Simulation summary

r2SCAN+rVV10 gives a lone Mo adatom on 3% biaxially compressed W(110) a distance to the nearest W atom (at its lowest site) of 2.44 Å, a height above the clean surface's outermost atom (at its lowest site) of 1.89 Å, a Bader charge (at its lowest site) of -0.05 e and a magnitude of its Hirshfeld spin moment (at its lowest site) of 0.00 μB.